Q: What does r2SCAN+U give for CuNiAsO₄ (space group P1̄)?
A: The maximum on-site magnetic moment is 1.71 Bohr magnetons, the magnetization is 0.00 T and the E(lowest non-FM order) − E(FM) is -7 meV per magnetic atom.

Q: What does HSE06 give for EuB2O4 (space group Pccn) (remark: the magnetic order is undecided)?
A: The total magnetic moment per atom is 1.00 μB per atom.